Computed values

## Pb₂HfRuO₆ (space group #87), neutral lead-site vacancy, 30-atom cell
DFT-r2SCAN results
mean outward relaxation of the nearest neighbours around the defect: 0.050 Å
greatest distance moved by any host atom: 0.168 Å

## TiRhCoIn (space group #119), neutral rhodium-site vacancy, 32-atom cell
DFT-r2SCAN results
mean outward relaxation of the nearest neighbours around the defect: -0.081 Å
greatest distance moved by any host atom: 0.196 Å

## Sn7Ge9 (space group P3m1), neutral Sn vacancy (site 2 of 7), 48-atom cell
DFT-r2SCAN results
mean outward relaxation of the nearest neighbours around the defect: -0.380 Å
greatest distance moved by any host atom: 0.462 Å

## Y₂MnAsO₈ (space group #119), neutral oxygen-site vacancy (next to 1 Mn), 36-atom cell
DFT-HSE06 results
mean outward relaxation of the nearest neighbours around the defect: 0.358 Å
greatest distance moved by any host atom: 0.360 Å

## Mg₂CrAl₃S₈ (space group #166), neutral magnesium-site vacancy, 28-atom cell
DFT-r2SCAN results
mean outward relaxation of the nearest neighbours around the defect: 0.040 Å
greatest distance moved by any host atom: 0.083 Å

## ScCo₄Al₃ (space group #123), neutral aluminum-site vacancy (site 3 of 3), 32-atom cell
DFT-r2SCAN results
mean outward relaxation of the nearest neighbours around the defect: -0.017 Å
greatest distance moved by any host atom: 0.045 Å

## ZrPd₁₄In (space group #123), neutral zirconium antisite on the palladium site (site 2 of 5), 32-atom cell
DFT-r2SCAN results
mean outward relaxation of the nearest neighbours around the defect: -0.008 Å
greatest distance moved by any host atom: 0.012 Å

## Fr₂ZnF₅ (space group #123), neutral fluorine-site vacancy (6-fold site), 32-atom cell
DFT-r2SCAN results
mean outward relaxation of the nearest neighbours around the defect: 0.155 Å
greatest distance moved by any host atom: 0.155 Å